formula; symmetry; case; functional; remark; result
loss of the cyclo-CH₂CHCHCHCHCH ligand from Ru(cyclo-CH₂CHCHCHCHCH)(C₆H₆)* to the Ru(0001) surface, leaving Ru(C₆H₆)*; -; -; RPBE//rev-vdW-DF2; this method puts whole depositions too far uphill; energy of reaction with all species adsorbed separately -1.38 eV
AlN(0001) fully covered by NH₂ and NH₃ in a 3:1 ratio, one per top Al site; -; reaction NH2* + Hacac → acac* + NH3 (Hacac = acetylacetone (enol)), 1.00 nm² cell, gas at 10 Pa; transition-state theory on optB88-vdW//r2SCAN+rVV10; "r2SCAN+rVV10 missed its lab check on sticking probabilities; an upper limit; from a constrained structure, not a true saddle; the polar slab has an unscreened field; with estimated vibrations"; "log10(net TOF / s⁻¹) at 150 °C, without competing reactions -39.8; log10(net TOF / s⁻¹) at 250 °C, without competing reactions -32.2; log10(net TOF / s⁻¹) at 350 °C, without competing reactions -27.0; log10(net TOF / s⁻¹) at 450 °C, without competing reactions -23.2"
Ga2O3; C2/m; β-gallia-type structure, axes b < c < a, β = 104°, in shear on (100) along [010], other stresses relaxed; r²SCAN; "this method missed its lab check; the functionals may not fail in the same way; in r2SCAN an instability sets in before the peak"; ideal-strength-to-shear-modulus ratio 0.140
pyridine adsorbed on β-Si3N4(0001) with 6.0 OH and 6.0 NH per nm²; -; coverage 0.67 per nm², intact; HSE06-D3//r2SCAN+rVV10; "not checked against measurements; the surface is metastable, as it has a lower form"; adsorption energy, negative when adsorption is favourable -0.83 eV
amorphous SiBCN with 8% H (modelled as Si28B24N54C8H10); -; one HF molecule, at one cell's bottleneck, in a ring of 5 Si, 4 B, 1 C and 8 N atoms, centred 1.73 Å from the nearest atom of the undisturbed glass, closest contact F to H 1.79 Å, at the transition state; r2SCAN+rVV10; "the glass is a bond-switching model; for the intact gas, which may also react with the glass"; "atoms-in-molecules (AIM) net molecular charge -0.06 e; bond length r of the molecule 0.958 Å; greatest distance moved by any atom of the glass 0.70 Å; host strain energy 0.24 eV"
polar orthorhombic (Pca21) Hf₀.₅Zr₀.₅O₂ with Sc on 6.25% of the cation sites and compensating vacancies on 1.56% of the O sites; -; stress-free, one quasi-random Hf15Zr15Sc2O63 cell; LDA; not checked against measurements; "a-axis lattice constant 5.187 Å; unit-cell parameter b 4.996 Å; unit-cell parameter c 5.024 Å"
gaseous FCN; -; name: cyanogen fluoride; binary-encounter-Bethe (BEB) theory on Hartree-Fock orbitals with an ωB97M-V threshold; not checked against measurements; energy of the electron-impact ionisation cross-section maximum 100 eV
antipolar orthorhombic (Pbca) ZrO2 with Gd on 6.25% of the cation sites and compensating vacancies on 1.56% of the O sites; -; clamped to the polar phase's (001) plane at 0% biaxial strain, in its own lowest orientation, one quasi-random Zr30Gd2O63 cell; GGA-PBEsol; "not checked against measurements; 4f levels left out"; calculated energy gap (counting any defect levels) 3.42 eV
La substituting for Hf paired with an O vacancy at the 180° domain wall on (010) in polar orthorhombic (Pca2₁) Hf₀.₅Zr₀.₅O₂; -; with the tetragonal pattern reversed and the polar layers in register, which is locally Pbca, cations ordered in planes that alternate along c, charge +1, defect at (0, 0, 0) and (-0.25, -0.25, 0.25) of the non-polar parent's cell, 3-fold O site, one defect per 53 Å² of wall; HSE06 on r2SCAN+rVV10 geometries; "not checked against measurements; uncorrected for its images' field, which can attract the wall; the defect changes its form as the wall passes"; defect energy offset between the two domains, magnitude 0.001 eV
the reaction Ir(cyclo[CCHCHCHCH])(C2H4)2* → Ir(C2H4)2* + cyclo[CCHCHCHCH]* on Ir(111); -; -; r2SCAN+rVV10//rev-vdW-DF2; "the same calculation in rev-vdW-DF2 missed its lab check; the saddle has no imaginary mode on a rigid slab; the saddle is mainly another motion than the bond's breaking"; activation energy from the adsorbed reactant 0.88 eV
solid Sc(C5Me5)(C4H14NSi2)2 (C4H14NSi2 has SMILES C[SiH](C)[N-][SiH](C)C); -; molecular crystal, space group P-1, 2 formula units per primitive cell, an ordered model of a disordered crystal; rev-vdW-DF2; -; "mean bond length ⟨d(Sc–N)⟩ 2.085 Å; mean bond length ⟨d(Sc–C)⟩ 2.472 Å; minimum intermolecular C–H distance 2.71 Å; minimum intermolecular Si–H distance 3.14 Å; closest approach of hydrogen atoms in different molecules 2.20 Å"
bare (100) surface of TiN; -; ordered monolayer of the phosphonic acid C12H11O3P (R-PO(OH)2 → RPO3H* + ½ H2, R = biphenyl-4-yl); optB88-vdW on rev-vdW-DF2 geometries; "not checked against measurements; a small difference, which magnifies errors"; "reaction energy ΔEr per molecule inserted into the monolayer (from 3.20 to 3.74 molecules/nm², negative if downhill) -5.3 eV; reaction energy ΔEr per molecule inserted into the monolayer (from 3.74 to 4.48 molecules/nm², negative if downhill) -3.4 eV"
Ru_4 on Si(111) terminated with 1 ML CH₃, counted as one CH₃ per top Si atom; -; lowest form found, unreacted with the surface; rev-vdW-DF2; "the same calculation in r2SCAN+rVV10 missed its lab check; may include a change of the surface itself; an atom lies within the surface; includes the cost of raising sunken adatoms to the surface; rests on an intact structure that is metastable against reacting with the surface"; ΔE for detaching one adatom to infinite separation on the surface 0.04 eV
wurtzite-type GaN with zinc substituted on 16.7% and zirconium on 16.7% of the cation sites; -; (0001) film at 0% biaxial strain, one quasi-random Ga32Zn8Zr8N48 cell; r2SCAN+rVV10; -; "CN_eff(Ga) 3.9; mean bond length around Ga 1.952 Å; CN_eff(Zn) 3.9; mean bond length around Zn 2.034 Å; CN_eff(Zr) 4.0; mean bond length around Zr 2.065 Å"
Σ27 (552)[1-10] symmetric tilt grain boundary in CsCl-type RhAl; -; -; LAK + Landauer transport; the same calculation in r2SCAN missed its lab check on pure metals' clean boundaries; "ASR (area-specific resistance) 3.68 fΩ m²; mean probability of electron backscattering at the interface 59.8 %; Landauer conductance per unit area 0.1625 ×10¹⁵ S/m²"
CH₂NH₂* → CH₂* + NH₂* on the Si-terminated (101̄1) surface of hexagonal MoSi₂; -; -; RPBE//rev-vdW-DF2; the surface itself rearranges; activation energy from the adsorbed reactant 1.11 eV